DFT results

* rhombohedral Ru2O3 (R-3c, rhombohedral): DFT-HSE06 (remark: doubtful) calculated minimum direct band gap 0.806 eV
* trigonal AlB2P3 (P3m1, trigonal): DFT-HSE06 (remark: without LO-TO splitting) highest Γ-point phonon frequency 781 cm-1
* hexagonal ordered W0.25Mo0.75Se2 (P-6m2, hexagonal), -0.75% uniaxial strain along [11-20]: r2SCAN+rVV10 strain-induced change in total energy 0.659 meV/atom, stress along the uniaxial loading direction (positive for tension) -1.375 GPa
* trigonal AcScTeO6 (P312, trigonal), +2% uniaxial strain along [0001], other dimensions held: DFT-PBEsol wavenumber of the lowest-lying optical phonon at the Brillouin zone centre (negative if imaginary) 98.06 cm-1
* tetragonal NaCuC2 (P4/mmm, tetragonal), -2% biaxial strain in the (110) plane: DFT-r2SCAN εzz (z normal to the (110) plane) 0.751 %
* triclinic MgZn3Si4As8 (P1, triclinic): PET-MAD-S 1.6 (machine-learned potential) vt (polycrystal) 3.035 km/s, θD from the mean sound velocity 357.7 K
* monoclinic InGa4AlNSb5 (Cm, monoclinic): LAK DOS near EF (about ±0.4 eV) 0.115 states/eV per atom
* tetragonal AgInGa4Te4Se4 (P-42m, tetragonal): SevenNet-0 (machine-learned potential) GH 11.24 GPa, polycrystalline Young's modulus (Hill) 29.78 GPa, elastic modulus C11 41.53 GPa, elastic modulus C12 31.39 GPa, elastic modulus C13 20.02 GPa, elastic modulus C33 34.18 GPa
* monoclinic CaSiP2O8 (C2/m, monoclinic): DFT-r2SCAN calculated energy band gap 6.39 eV
* rhombohedral Mg2CdZnSe4 (R3m, rhombohedral): MS-PBEl cell volume per atom 26.6 A^3/atom
* rhombohedral ordered Cd0.4Hg0.6S (R3m, rhombohedral): DFT-PBEsol (remark: without LO-TO splitting) highest Γ-point phonon frequency 288 cm-1
* Li2InGaSe2Te2 (C2): DFT-r2SCAN average nearest-neighbor distance at the 4-coordinate Li site 2.671 Å